Simulation summary

According to LC-ωPBE-D3(BJ)/SMD//B3LYP-D4, Zr–O scission by 2 HF(aq) in the Zr(OH)3-OZr(OH)3 cluster representing ZrO2 (explicit solvation by 3 extra waters, 1 molar etchant in preassociated form, bond from metal to entering group formed first) (remark: this method missed its lab check; the change with temperature is unreliable; the metal has fewer neighbors than in many solids, so may react far more easily than its film; the metal may hold too few waters; ωB97M-V's barriers on metals are below measured ones; forms with a further bridge, which can be much lower, were left out) has a log10 k (Eyring, per bond, k in s⁻¹, 80 °C, 1 M preassociated etchant) of 5.0. According to r2SCAN+rVV10 on r2SCAN geometries, an interstitial In atom in borosilicate glass with a B:Si ratio of 4:15 (ensemble mean over amorphous models, lowest-energy site in each) (remark: not checked against measurements; the glass is a bond-switching model) has a (+/0) thermodynamic transition level above the valence band edge of 4.69 eV. According to ωB97M-V/SMD//B3LYP-D4, the first intermediate in the aqueous cleavage of the Ge-Ge bond of GeH2(GeH3)-GeH3 (a cluster model of germanium) by NH3 (3 further explicit waters, etchant at 1 mol/L, direct path with no adduct; at this point: with the bond broken and a new group on the center) has a q_IAO(central Ge) of 0.61 e, a net atomic charge of the leaving Ge from IAO population analysis of -0.41 e and a Wiberg bond index of the newly formed Ge–N bond of 0.68. At the DD-PBE0 on HSE06 geometries level, the (v_{Al}–Cl_{O}) defect complex in α-alumina (charge -1, spin 1/2, about C1 symmetry, nucleus: Al with 6 O at 1.82 to 1.99 Å, 1.93 Å from the atom with the most spin) (remark: the isotropic part lacks core polarization) shows an isotropic hyperfine parameter a for ²⁷Al of -22.9 MHz and a ²⁷Al dipolar hyperfine coupling b (A∥ = a_iso + 2b) of 1.16 MHz. At the ωB97M-V//ωB97X-D3(BJ) level, gaseous SiH2(NCO) (name: dihydrido(isocyanato)silicon) shows a Si 3p character of the vertically ionized orbital of 63 %, a Si 3s character of the vertically ionized orbital of 12 %, a H 1s character of the vertically ionized orbital of 7 %, a N 2p character of the vertically ionized orbital of 7 %, an O 2p character of the vertically ionized orbital of 5 % and an RMS radius of the orbital vacated by vertical ionization of 1.8 Å. According to RPBE//rev-vdW-DF2, the surface dissociation step CH3N(CH3)CH2C* + * → CH3N(CH3)CHC* + H* on Al/Ni-terminated NiAl(110) has an activation energy from the adsorbed reactant of 0.95 eV. According to r2SCAN meta-GGA, the (101) twin in MnP-type NiSi (remark: not checked against measurements; a lower structure may exist) has a work of separation of the interface of 3.50 J m-2. According to transition-state theory on PBEsol with r2SCAN+rVV10's prefactor, a single Ti adatom on Ta(110) (remark: the same calculation in r2SCAN+rVV10 missed its lab check on barriers; functionals disagree on its spin) has an adatom hop rate per path along the easy diffusion direction at 25 °C of 2.2e+07 s⁻¹, an adatom hop rate per path along the easy diffusion direction at 100 °C of 2.2e+08 s⁻¹, an adatom hop rate per path along the easy diffusion direction at 250 °C of 3e+09 s⁻¹ and an adatom hop rate per path along the easy diffusion direction at 400 °C of 1.3e+10 s⁻¹.